DFT results

LDA (CP2K, unrelaxed, minimal basis) gives the (110) twist grain boundary (Σ = 3) of Cu containing substitutional solutes, C on the spacious site and S on the confined site a specific resistance γR of 0.8363 fΩ m².
LDA (CP2K, unrelaxed, minimal basis) predicts that a Σ11(113) grain boundary in Ir with B at interstitial site 1 and H at interstitial site 2 has a specific resistance γR of 0.3248 fΩ m².
LDA (CP2K, unrelaxed, basis: double-ζ polarised, reach ang: 12, transmission mesh ang: 100) predicts that Mo Σ3(110) twist GB with S_Mo (tight site) has a specific resistance γR of 1.044 fΩ m².
r2SCAN (CP2K, on a learned potential's structure) gives the Ru(10-12) GB with S_Ru at the expanded site a specific resistance γR of 0.6978 fΩ m².
LDA (CP2K, on a learned potential's structure) gives a Σ5(310) grain boundary in W with P in hole 1 and Si for its roomy atom, in a 2-fold cell a specific resistance γR of 1.515 fΩ m².
LDA (CP2K, unrelaxed, basis: double-ζ polarised) predicts that a Σ3(112) twin boundary in Ir with O occupying interstitial position 1 has a specific resistance γR of 0.4862 fΩ m².
LDA (SIESTA, on a learned potential's structure, single-ζ) gives structure II of the (100) Σ5 twist grain boundary in Mo containing a monovacancy on the tight site a specific resistance γR of 0.8946 fΩ m².
LDA (SIESTA, unrelaxed, basis: double-ζ polarised) gives the Σ3(111) GB in Cu with a vacancy at the large-volume site and S substituting for Cu at the small-volume site, in a 3× supercell a specific resistance γR of 0.8042 fΩ m².
LDA (SIESTA, unrelaxed, minimal basis) gives a (10-11) grain boundary in Ru a specific resistance γR of 0.2185 fΩ m².
LDA (SIESTA, unrelaxed, basis: double-ζ polarised) predicts that the Cu Σ13(510) GB with interstitial C at site 2 has a specific resistance γR of 0.4418 fΩ m².
r2SCAN (CP2K, on a learned potential's structure) gives a (11-22) Ru GB with O solute in interstitial void 1 a specific resistance γR of 0.5139 fΩ m².
LDA (SIESTA, on a learned potential's structure, single-ζ) gives the ruthenium (10-13) grain boundary containing interstitial sulfur (site 1) and interstitial carbon (site 2) a specific resistance γR of 0.7872 fΩ m².
r2SCAN (CP2K, on a learned potential's structure) gives the C-doped Mo Σ7(123) grain boundary (structure II, interstitial position 1) a specific resistance γR of 0.9027 fΩ m².
r2SCAN (CP2K, on a learned potential's structure) gives a Σ5 (310) boundary in tungsten containing a substitutional fluorine impurity at the expanded site a specific resistance γR of 1.557 fΩ m².
LDA (SIESTA, on a learned potential's structure, single-ζ) gives a Σ3 (110) twist boundary in cobalt with the host atom at the compressed site removed a specific resistance γR of 0.4642 fΩ m².
LDA (SIESTA, on a learned potential's structure, single-ζ) gives a (11-21) Ru GB with C solute in interstitial void 1 a specific resistance γR of 0.6326 fΩ m².
LDA (CP2K, unrelaxed, minimal basis) predicts that the Mo Σ5(310) GB with O_i (site 3) + C_Mo (loose site) + O_Mo (tight site) has a specific resistance γR of 1.084 fΩ m².
LDA (SIESTA, on a learned potential's structure, single-ζ) predicts that the ruthenium (10-12) grain boundary containing interstitial sulfur (site 1) and interstitial oxygen (site 3) has a specific resistance γR of 0.8656 fΩ m².
r2SCAN (our DFT code, on a learned potential's structure, transmission mesh ang: 180) gives a Σ3(112) boundary in molybdenum, modeled in a 2-fold cell, with C occupying interstitial void 3 and S substituting for Mo at the compressed site a specific resistance γR of 1.108 fΩ m².
LDA (SIESTA, on a learned potential's structure, single-ζ) gives a Σ11(113) grain boundary in Cu with its roomy atom taken out and its tight atom taken out, in a 2-fold cell a specific resistance γR of 0.06133 fΩ m².
r2SCAN (our DFT code, on a learned potential's structure) predicts that a clean Σ9(114) boundary in rhodium has a specific resistance γR of 0.4178 fΩ m².
LDA (CP2K, unrelaxed, basis: double-ζ polarised) predicts that the W Σ3(112) grain boundary with Si substituted at the loose site has a specific resistance γR of 1.285 fΩ m².
r2SCAN (our DFT code) predicts that a Σ5(310) Co grain boundary (variant 2) interstitially doped with H (site 1) and B (site 3) has a specific resistance γR of 0.8951 fΩ m².
LDA (SIESTA, unrelaxed, basis: double-ζ polarised) gives the (310) symmetrical tilt boundary (Σ = 5) in iridium a specific resistance γR of 0.7415 fΩ m².